DFT results

Mo(110)-(2×1) with 0.5 ML of O in threefold hollow sites, Cl atom (bonded to Ta; Cl-Ta 2.30 Å) of intact adsorbed TaCl5, θ = 0.89 nm⁻² / RPBE ΔSCF on r2SCAN+rVV10 geometries (remark: not checked against measurements; at best metastable, as a reacted form is lower; a charge-transfer final state, so the main line may lie higher) / core-level Cl 2p3/2 binding-energy shift (relative to Cl bonded to Ta in gaseous TaCl5, a mean over 5 such atoms, after adding the adsorbate-free surface's work function) -2.22 eV
adsorbate-free 4H-SiC(11-20) surface, Cl atom (in BCl2; bonded to B) of reacted BCl3 (split into BCl2 (on C and Si) and Cl (on Si)), θ = 0.93 nm⁻² / PBEsol ΔSCF on r2SCAN+rVV10 geometries (remark: not checked against measurements; other products may be lower; less sure, as electrons probably drifted into a level that the hole pulls down) / core-level Cl 2p3/2 binding-energy shift (relative to Cl bonded to B in gaseous BCl3) -1.28 eV
pristine bixbyite-type In$_{2}$O$_{3}$(111), Cl atom (bonded to O of the surface) of reacted Cl2 (split into Cl (on O) and Cl (on In)), θ = 0.56 nm⁻² / HSE06 ΔSCF on r2SCAN+rVV10 geometries (remark: not checked against measurements; other products may be lower; less sure, as electrons probably drifted into a level that the hole pulls down) / core-level Cl 2p3/2 binding-energy shift (relative to Cl bonded to Cl in gaseous Cl2) -2.27 eV
pristine Cu(100), Cl atom (bonded to Hf, and to Cu of the surface; one of 4 alike) of intact adsorbed HfCl4, θ = 0.99 nm⁻² / PBEsol ΔSCF on r2SCAN+rVV10 geometries (remark: not checked against measurements) / core-level Cl 2p3/2 binding-energy shift (relative to Cl bonded to Hf in gaseous HfCl4, after adding the adsorbate-free surface's work function) -2.72 eV
bare TiN(100), Cl atom (bonded to Hf, and to Ti of the surface; one of 2 alike) of intact adsorbed HfCp2Cl2, coverage 0.86 per nm² / RPBE ΔSCF on r2SCAN+rVV10 geometries (remark: not checked against measurements) / core-level Cl 2p3/2 binding-energy shift (relative to Cl bonded to Hf in gaseous HfCp2Cl2, after adding the adsorbate-free surface's work function) -2.05 eV
clean (0001)-oriented α-Al$_{2}$O$_{3}$ surface, Cl atom (bonded to Sn; one of 2 alike) of intact adsorbed SnCl4, θ = 0.73 nm⁻² / HSE06 ΔSCF on r2SCAN+rVV10 geometries (remark: not checked against measurements; partly dissociated, with a bond stretched by over 18%; at best metastable, as a reacted form is lower) / core-level Cl 2p3/2 binding-energy shift (relative to Cl bonded to Sn in gaseous SnCl4) -3.20 eV
Ir(111), with a quarter layer of O in fcc hollows (2×2), Cl atom (in Cl4Mo; bonded to Mo) of reacted MoCl5 (split into Cl4Mo (on Ir and O) and Cl (on Ir)), coverage 0.98 per nm² / r2SCAN ΔSCF on r2SCAN+rVV10 geometries (remark: not checked against measurements; other products may be lower) / core-level Cl 2p3/2 binding-energy shift (relative to Cl bonded to H in gaseous HCl, after adding the adsorbate-free surface's work function) -4.36 eV / initial-state part of the Cl 2p3/2 shift (relative to Cl bonded to H in gaseous HCl, after adding the adsorbate-free surface's work function) -0.24 eV / final-state (screening) part of the Cl 2p3/2 shift (relative to Cl bonded to H in gaseous HCl, after adding the adsorbate-free surface's work function) -4.12 eV
pristine Pt(111), Cl atom (bonded to 3 Pt of the surface; one of 2 alike) of the adsorbed product of the step SiH2Cl* → SiH2* + Cl* (earlier: SiH2Cl2 dissociates at its bond to Cl), θ = 0.94 nm⁻² / PBEsol ΔSCF on r2SCAN+rVV10 geometries (remark: not checked against measurements; the program warned about the relaxation's electronic state; the product may have lower forms) / core-level Cl 2p3/2 binding-energy shift (relative to Cl bonded to Si in gaseous SiH2Cl2, after adding the adsorbate-free surface's work function) -2.22 eV
bare Ge(100), with buckled dimers (p(2×2)), Cl atom (in AlCl2; bonded to Al; one of 2 alike) of the adsorbed product of the step AlCl3 → AlCl2* + Cl*, coverage 0.78 per nm² / r2SCAN ΔSCF on r2SCAN+rVV10 geometries (remark: not checked against measurements; the product may have lower forms) / core-level Cl 2p3/2 binding-energy shift (relative to Cl bonded to Al in gaseous AlCl3) -3.26 eV / initial-state part of the Cl 2p3/2 shift (relative to Cl bonded to Al in gaseous AlCl3) -1.38 eV / final-state (screening) part of the Cl 2p3/2 shift (relative to Cl bonded to Al in gaseous AlCl3) -1.88 eV
bare monoclinic ZrO2(-111), Cl atom (bonded to Si, and to Zr of the surface; one of 3 alike) of intact adsorbed Si2Cl6, coverage 0.75 per nm² / r2SCAN ΔSCF on r2SCAN+rVV10 geometries (remark: not checked against measurements; at best metastable, as a reacted form is lower) / core-level Cl 2p3/2 binding-energy shift (relative to Cl bonded to Si in gaseous Si2Cl6) -1.83 eV / initial-state part of the Cl 2p3/2 shift (relative to Cl bonded to Si in gaseous Si2Cl6) -0.46 eV / final-state (screening) part of the Cl 2p3/2 shift (relative to Cl bonded to Si in gaseous Si2Cl6) -1.37 eV
clean (100) facet of the cubic polymorph of TaN (distorted structure), Cl atom (bonded to B) of intact adsorbed BCl3, θ = 0.65 nm⁻² / PBEsol ΔSCF on r2SCAN+rVV10 geometries (remark: not checked against measurements; the thin slab distorts; the surface is metastable, as it has a lower form; the slab is probably too thin, so it may be 0.4 eV off; a bond of the surface opens) / core-level Cl 2p3/2 binding-energy shift (relative to Cl bonded to B in gaseous BCl3, after adding the adsorbate-free surface's work function) -3.16 eV
pristine Nb(110), Cl atom (in Cl4Mo; bonded to Mo, and to 3 Nb of the surface; one of 4 alike) of the adsorbed product of the step MoCl5 → MoCl4* + Cl*, θ = 0.81 nm⁻² / r2SCAN ΔSCF on r2SCAN+rVV10 geometries (remark: not checked against measurements; the product may have lower forms) / core-level Cl 2p3/2 binding-energy shift (relative to Cl bonded to H in gaseous HCl, after adding the adsorbate-free surface's work function) -2.82 eV / initial-state part of the Cl 2p3/2 shift (relative to Cl bonded to H in gaseous HCl, after adding the adsorbate-free surface's work function) 1.46 eV / final-state (screening) part of the Cl 2p3/2 shift (relative to Cl bonded to H in gaseous HCl, after adding the adsorbate-free surface's work function) -4.28 eV
bare NiSi (010) substrate (Pnma axes, b < a, c), Cl atom (bonded to Al, and to Si of the surface) of intact adsorbed AlMeCl2, θ = 0.89 nm⁻² / PBEsol ΔSCF on r2SCAN+rVV10 geometries (remark: not checked against measurements; the thin slab distorts; the surface is metastable, as it has a lower form; at best metastable, as a reacted form is lower) / core-level Cl 2p3/2 binding-energy shift (relative to Cl bonded to Al in gaseous AlMeCl2, after adding the adsorbate-free surface's work function) -1.70 eV
OH-terminated m-HfO$_{2}$(-111) (terminal OH: 2.3 nm⁻², bridging OH: 2.3 nm⁻²), Cl atom (bonded to Si) of intact adsorbed SiCl2, θ = 0.76 nm⁻² / r2SCAN ΔSCF on r2SCAN+rVV10 geometries (remark: not checked against measurements; at best metastable, as a reacted form is lower) / core-level Cl 2p3/2 binding-energy shift (relative to Cl bonded to Si in gaseous SiCl2) -2.37 eV / initial-state part of the Cl 2p3/2 shift (relative to Cl bonded to Si in gaseous SiCl2) -1.31 eV / final-state (screening) part of the Cl 2p3/2 shift (relative to Cl bonded to Si in gaseous SiCl2) -1.06 eV
low-cristobalite SiO$_{2}$ (101) facet terminated by single silanols at 4.9/nm², Cl atom (in Cl2HO3Si; bonded to Si; one of 2 alike) of the adsorbed product of the step O-SiHCl2* + O3 → O-SiCl2(OOOH)* (earlier: SiHCl3 binds at O-H and loses Cl as HCl), θ = 0.61 nm⁻² / r2SCAN ΔSCF on r2SCAN+rVV10 geometries (remark: not checked against measurements; the product may have lower forms) / core-level Cl 2p3/2 binding-energy shift (relative to Cl bonded to Si in gaseous SiHCl3) -0.53 eV / initial-state part of the Cl 2p3/2 shift (relative to Cl bonded to Si in gaseous SiHCl3) -0.02 eV / final-state (screening) part of the Cl 2p3/2 shift (relative to Cl bonded to Si in gaseous SiHCl3) -0.51 eV
surface-hydroxylated bixbyite-structured Y$_{2}$O$_{3}$(111) bearing 3.1 bridge-bonded OH per nm², Cl atom (in Cl3Hf; bonded to Hf; accepting an H bond from O) of reacted HfCl4 (split into Cl3Hf (on O and Y) and Cl (on Y)), θ = 0.52 nm⁻² / r2SCAN ΔSCF on r2SCAN+rVV10 geometries (remark: not checked against measurements; other products may be lower) / core-level Cl 2p3/2 binding-energy shift (relative to Cl bonded to Hf in gaseous HfCl4) -3.92 eV / initial-state part of the Cl 2p3/2 shift (relative to Cl bonded to Hf in gaseous HfCl4) -2.91 eV / final-state (screening) part of the Cl 2p3/2 shift (relative to Cl bonded to Hf in gaseous HfCl4) -1.01 eV
bare CoSi2(111), ending in a Si-Co-Si trilayer, Cl atom (bonded to Mo) of intact adsorbed MoCl5, coverage 0.91 per nm² / RPBE ΔSCF on r2SCAN+rVV10 geometries (remark: not checked against measurements; at best metastable, as a reacted form is lower; a charge-transfer final state, so the main line may lie higher) / core-level Cl 2p3/2 binding-energy shift (relative to Cl bonded to H in gaseous HCl, after adding the adsorbate-free surface's work function) -5.02 eV
am-Ta$_{2}$O$_{5}$ with a surface OH concentration of 4.7 per nm², Cl atom (no bond to the surface; accepting 3 H bonds from O) of reacted SiCl4 (split into Cl3Si (on O) and Cl (with no bond to the surface)), θ = 0.79 nm⁻² / PBEsol ΔSCF on r2SCAN+rVV10 geometries (remark: not checked against measurements; one small patch, and a learned potential made the glass; the surface is metastable, as it has a lower form; other products may be lower) / core-level Cl 2p3/2 binding-energy shift (relative to Cl bonded to Si in gaseous SiCl4) -5.01 eV
hydroxylated wurtzite ZnO(0001), with 5.6 bridging OH per nm², Cl atom (in ClH2Si; bonded to Si) of reacted SiH2Cl2 (split into ClH2Si (on O) and Cl (on Zn)), coverage 0.92 per nm² / HSE06 ΔSCF on r2SCAN+rVV10 geometries (remark: not checked against measurements; the slab has an unscreened polarization field; other products may be lower) / core-level Cl 2p3/2 binding-energy shift (relative to Cl bonded to Si in gaseous SiH2Cl2) -3.31 eV
pristine Rh(111), Cl atom (bonded to 3 Rh of the surface) of reacted SiHCl3 (split into Cl2Si (on Rh), H (on Rh) and Cl (on Rh)), θ = 1.01 nm⁻² / r2SCAN ΔSCF on r2SCAN+rVV10 geometries (remark: not checked against measurements; other products may be lower) / core-level Cl 2p3/2 binding-energy shift (relative to Cl bonded to Si in gaseous SiHCl3, after adding the adsorbate-free surface's work function) -2.87 eV / initial-state part of the Cl 2p3/2 shift (relative to Cl bonded to Si in gaseous SiHCl3, after adding the adsorbate-free surface's work function) 0.78 eV / final-state (screening) part of the Cl 2p3/2 shift (relative to Cl bonded to Si in gaseous SiHCl3, after adding the adsorbate-free surface's work function) -3.65 eV
bare Cu2O(111), Cl atom (in Cl3Si; bonded to Si, and to Cu of the surface) of reacted SiCl4 (split into Cl3Si (on Cu and O) and Cl (on Cu)), coverage 0.81 per nm² / HSE06 ΔSCF on r2SCAN+rVV10 geometries (remark: not checked against measurements; another termination may be more stable; the surface is metastable, as it has a lower form; includes a rearrangement of the slab; other products may be lower; less sure, as electrons probably drifted into a level that the hole pulls down) / core-level Cl 2p3/2 binding-energy shift (relative to Cl bonded to Si in gaseous SiCl4) -0.77 eV
bare (001) surface of C54-TiSi$_{2}$, Cl atom (bonded to Si) of intact adsorbed SiH3Cl, θ = 0.64 nm⁻² / RPBE ΔSCF on r2SCAN+rVV10 geometries (remark: not checked against measurements; the thin slab distorts; the surface is metastable, as it has a lower form; at best metastable, as a reacted form is lower) / core-level Cl 2p3/2 binding-energy shift (relative to Cl bonded to Si in gaseous SiH3Cl, after adding the adsorbate-free surface's work function) -3.82 eV
pristine rutile TiO$_{2}$(110), Cl atom (in Cl3Ti; bonded to Ti) of the adsorbed product of the step TiCl4 → TiCl3* + Cl*, θ = 0.87 nm⁻² / r2SCAN ΔSCF on r2SCAN+rVV10 geometries (remark: not checked against measurements; the product may have lower forms) / core-level Cl 2p3/2 binding-energy shift (relative to Cl bonded to Ti in gaseous TiCl4) -1.89 eV / initial-state part of the Cl 2p3/2 shift (relative to Cl bonded to Ti in gaseous TiCl4) -0.46 eV / final-state (screening) part of the Cl 2p3/2 shift (relative to Cl bonded to Ti in gaseous TiCl4) -1.43 eV
am-InGaZnO$_{4}$ with a surface OH concentration of 6.9 per nm², Cl atom (in AlCl; bonded to Al; accepting an H bond from O) of the adsorbed product of the step O-H* + O-AlMeCl* → (O)2AlCl* + CH4 (earlier: AlMe2Cl monomer binds at O-H and loses Me as CH4), θ = 0.86 nm⁻² / HSE06 ΔSCF on r2SCAN+rVV10 geometries (remark: not checked against measurements; one small patch, and a learned potential made the glass; the surface is metastable, as it has a lower form; the product may have lower forms) / core-level Cl 2p3/2 binding-energy shift (relative to Cl bonded to Al in gaseous AlMe2Cl) -1.97 eV
Ru(0001), with a quarter layer of O in hcp hollows (2×2), Cl atom (bonded to 3 Ru of the surface; one of 2 alike) of reacted SiMeCl3 (split into CH3ClSi (on O and Ru) and 2 × Cl (on Ru)), coverage 0.99 per nm² / r2SCAN ΔSCF on r2SCAN+rVV10 geometries (remark: not checked against measurements; other products may be lower) / core-level Cl 2p3/2 binding-energy shift (relative to Cl bonded to Si in gaseous SiMeCl3, after adding the adsorbate-free surface's work function) -2.60 eV / initial-state part of the Cl 2p3/2 shift (relative to Cl bonded to Si in gaseous SiMeCl3, after adding the adsorbate-free surface's work function) 0.87 eV / final-state (screening) part of the Cl 2p3/2 shift (relative to Cl bonded to Si in gaseous SiMeCl3, after adding the adsorbate-free surface's work function) -3.47 eV
pristine Co(0001), Cl atom (in Cl3Ti; bonded to Ti, and to Co of the surface; one of 3 alike) of the adsorbed product of the step TiCl4 → TiCl3* + Cl*, θ = 1.19 nm⁻² / r2SCAN ΔSCF on r2SCAN+rVV10 geometries (remark: not checked against measurements; the product may have lower forms) / core-level Cl 2p3/2 binding-energy shift (relative to Cl bonded to Ti in gaseous TiCl4, after adding the adsorbate-free surface's work function) -2.29 eV / initial-state part of the Cl 2p3/2 shift (relative to Cl bonded to Ti in gaseous TiCl4, after adding the adsorbate-free surface's work function) 0.11 eV / final-state (screening) part of the Cl 2p3/2 shift (relative to Cl bonded to Ti in gaseous TiCl4, after adding the adsorbate-free surface's work function) -2.40 eV